Simulation summary

[r2SCAN+rVV10] CoSi₂(111) without adsorbates, its outer trilayer consisting of one Co plane between two Si planes, surface Co atom (bonded to 7 Si, and to Hf of the adsorbate; 0.6 Å below the adsorbate-free surface's top heavy atom; one of 3 alike) beside reacted HfCl4 (split into Cl3Hf (on Co and Si) and Cl (on Co and Si)), adsorbate coverage of 0.91 per nm² (remark: other products may be lower): minimum Co–Si bond length = 2.26 angstrom, length of the longest cobalt–silicon bond = 2.37 angstrom, interatomic distance of the Co-Hf bond (substrate to adsorbate) = 2.93 angstrom